{"formula": "Sr2CdPBi", "sg": "Cmc21, #36", "case": "using the Ca2CdPBi cell parameters", "xc": "PBEsol", "remark": "doubtful: the gap is so narrow that the bands may be crossed or inverted", "computed smallest direct gap [eV]": 0.155}
{"formula": "TiNiCo6", "sg": "I4/mmm, #139", "xc": "N12", "net magnetic moment μ [μB/atom]": 0.91}
{"formula": "Ru3Mo4", "sg": "I4/mmm, #139", "case": "using the W3Mo4 cell parameters", "xc": "r2SCAN+D3(BJ)-ATM+SOC", "computed bandgap [eV]": 0.00}
{"formula": "CrAu2", "sg": "I4/mmm, #139", "case": "uniaxial [001] strain of +2.4%", "xc": "HSE06", "net magnetic moment μ [μB/atom]": 0.00}
{"formula": "C40 tantalum disilicide", "case": "+1.5% (0001) biaxial strain, out-of-plane dimension fixed", "xc": "CHGNet 0.3.0 (machine-learned potential)", "E_strained − E_unstrained [meV per atom]": 5.369, "average in-plane stress (tensile positive) [GPa]": 3.812}
{"formula": "MgAgAs-type TiPtGe", "case": "under biaxial strain of +2.4% in the (110) plane", "xc": "r²SCAN", "atomic volume [A^3/atom]": 18.0}
{"formula": "Ti3Ag3Ir2", "sg": "R-3m, #166", "xc": "r²SCAN", "density [g cm⁻³]": 11.14, "average nearest-neighbor distance [Å]": 2.813, "lattice constant a [Å]": 5.655, "lattice parameter c [Å]": 13.75, "avg. NN distance at the Ir site (12 neighbors) [Å]": 2.821}
{"formula": "K2Li4SbAs", "sg": "Pmm2", "case": "+2.25% biaxial strain in the (001) plane, other dimensions held", "xc": "r²SCAN", "average nearest-neighbor distance [Å]": 2.821, "smallest first-neighbour distance of potassium [Å]": 3.391, "longest K–neighbour distance in the first coordination sphere [Å]": 3.851}